DFT results

a shorted capacitor of polar (Pca21) Hf0.5Zr0.5O2 (001) between Ti-ended TiN(111) electrodes, 8 cation planes thick, ordered alloy, rock-salt TiN strained to fit the film, abrupt single-domain model, polarization counted from cubic fluorite, with 1/2 F added for each outermost cation at its top interface, polarized toward the top interface | PBEsol with a finer k-mesh on r²SCAN+rVV10 geometries (remark: not checked against measurements; the reference film became distorted at an interface; includes any change in the interface's reconstruction) | energy change from the stoichiometric interface (relative to F2 at 0 K, uncorrected) -4.57 eV per F added